[PBE+D3(BJ)] SnGeSe4 (P2/m), sheet, 2 layers (remark: doubtful): work function φ = 5.7 eV
[HSE03] B2AsSb (P-4m2, No. 115): calculated bandgap energy = 1.3 eV
[DFT-PBE] CGeSi6 (P3m1, No. 156), (11-20) surface plane, 9.2 Å film: ⟨dNN⟩ = 2.178 Å, distance between the top and bottom atomic planes of the slab = 8.342 Å, minimum atomic pair distance r_min = 1.797 Å
[DFT (LDA)] SrPbHfTiO6 (I-4, No. 82) (remark: doubtful): directionally averaged hole effective mass (harmonic mean) = 1.272 m_0
[r2SCAN+D4] Bi3Se4 (R-3m, No. 166), substitutional S impurity at the Se site (SSe) (6-fold site), 6.25% S (remark: doubtful): DOS near EF (about ±0.4 eV) = 0.323 states/eV per atom
[PET-MAD-S 1.6 (machine-learned potential)] PdSb2 (Pa-3), (001) surface, 6.5 Å film: surface energy σ = 0.7 J/m2
[PET-OMat-S+D3(BJ) (machine-learned potential)] W2Mo2SeS7 (Cm, No. 8), neutral S-site vacancy (VS) (site 4 of 7), 24-atom cell, from the pure elements: formation energy E_f = 3.7 eV
[DFT-PBE] YScIn2N4 (C2/m) (remark: without LO-TO splitting): ω_max(Γ) = 560 cm-1
[DFT-PBEsol] MgZn2CdO4 (Pm): directionally averaged hole effective mass (harmonic mean) = 0.440 m_0, modulus of rigidity (Hill average) = 31.64 GPa, VRH Young's modulus = 87.55 GPa, Γ-point frequency of the computational cell's topmost phonon branch = 563.0 cm-1, enthalpy of mixing ΔH_mix from the Amm2 end members MgZn3O4 and MgCd3O4 = 24.74 meV per atom, polycrystalline Poisson's ratio ν (Hill average) = 0.383
[r2SCAN+rVV10] tetragonal Fe2As (P4/nmm), (100) surface, 5.5 Å film: total magnetic moment per atom = 1.8 μ_B/atom
[PET-OMat-S (machine-learned potential)] CaSiGe (R3m, No. 160), (11-20) surface plane, 9.7 Å film: surface energy σ = 0.9 J/m2
[DFT-PBE] Ca4Sb2Se (P-6m2, No. 187), (11-20) surface plane, 7.4 Å film (remark: doubtful: it includes the strain energy of another functional's geometry): surface energy σ = 0.6 J/m2